Calculated properties

DFT-PBEsol gives Ir4Rh5Ni [P4/mmm] a volume of 13.4 A^3/atom. mBEEF predicts that V2Mo2Al3 [R-3m] has a density of electronic states g(E) within roughly 0.4 eV on either side of the Fermi level of 0.604 states/eV per atom. DFT-PBEsol gives the (110) surface of MgTiZn2 [Fm-3m] (11.1 Å film) a density of electronic states g(E) within roughly 0.2 eV on either side of the Fermi level of 0.669 states/eV per atom. DFT-r2SCAN predicts that neutral B in an interstitial position (B_{i}) in BaPdSb2 [P21/m] (vs. pure elements, 32 atoms/cell) has a formation energy E_f of 3.11 eV.